First-principles data

compound & space group & case & functional & remark & result \\
\hline
tetragonal Mo5W2Ta & P42/mmc & - & HSE06 hybrid DFT & - & density of states within about 0.4 eV of the Fermi level 0.374 states/eV per atom \\
BaSiTe3 & P-1 & (010) surface, 7.7 Å film & HSE06 hybrid DFT & - & computed smallest direct gap 2.033 eV \\
trigonal ZnB2C8N8 & P-3m1 & - & HSE06+D3 & - & computed band gap 7.40 eV \\
Sc8PdCu2 & C2/m & - & PET-MAD-S 1.6 (machine-learned potential) & - & volume 20.5 Å³ per atom \\
HfZrMoS6 & P312 & - & DFT (PBEsol) & doubtful: it includes the strain energy of another functional's geometry & formation energy -1.21 eV per atom \\
tetragonal Rb3O4F & I4/mmm & (100) surface plane, 6.1 Å film & r2SCAN meta-GGA & - & density of states within about 0.2 eV of the Fermi level 1.708 states/eV per atom \\
orthorhombic PdNaKS2 & Cmc21 & (010) surface plane, 22.0 Å film & HISS & - & computed smallest direct gap 2.241 eV \\
tetragonal UPS & P4/nmm & neutral V(S), 24-atom cell & HSE06 hybrid DFT & - & net spin moment of the cell 19.59 μB; largest spin moment on one atom 2.207 μB \\
Nb3B4 & Immm & - & r2SCAN+rVV10 & - & density of states within about 0.4 eV of the Fermi level 0.286 states/eV per atom \\
wurtz-stannite CdLi2GeS4 & - & neutral V(Cd), 32-atom cell & HSE06 hybrid DFT & - & mean outward shift of the defect site's first shell of neighbours -0.318 Å; largest shift of a host atom 0.964 Å \\
tetragonal Mg2EuH6 & P4/mmm & Pb(Mg), 1 in 8 & DFT (PBEsol) & - & lattice constant a 3.663 Å; lattice constant c 8.009 Å; mean distance from the doped site to its 5 nearest neighbours 2.226 Å; change in volume per atom -0.584 % \\
orthorhombic Al3In4Sb7 & Imm2 & neutral V(In) (site 1 of 2), 28-atom cell, from the pure elements & OFR2 & doubtful: it includes the strain energy of another functional's geometry & formation energy 2.92 eV \\